Calculated properties

| Formula | Symmetry | Method | Mean density of states in a window of roughly ±0.2 eV centred on E<sub>F</sub> [states/eV per atom] | Hill shear modulus [GPa] | Modulus of elasticity (Hill average) [GPa] | Stiffness matrix element C11 [GPa] | Stiffness matrix element C12 [GPa] | Stiffness matrix element C13 [GPa] |
|---|---|---|---|---|---|---|---|---|
| barium rhodium gallium arsenide BaRh<sub>2</sub>GaAs | I4mm, no. 107 | HSE06 hybrid DFT | 0.202 | 44.48 | 109.4 | 161.3 | 55.95 | 44.87 |